DFT results

| Formula | System | Functional | Remark | Residual outward E_trans of escaped GeF (est., E_recoil = 5.927 eV) [eV] | Residual outward E_trans of escaped GeF (est., E_recoil = 7.601 eV) [eV] |
|---|---|---|---|---|---|
| (100) germanium substrate, originally bare with buckled dimers in a p(2×2) pattern, that has taken up 9.4 × 10¹⁴ F atoms cm⁻² | recoil ejection of GeF from the surface, kick along the outward normal to the group GeF as a whole, which has 2 Ge-Ge and 2 Ge-F bonds to the surface and whose Ge lies 1.73 Å below the highest atom, 1.28 nm² cell at 0 K | r2SCAN molecular dynamics | not checked against measurements | 0.21 | 2.03 |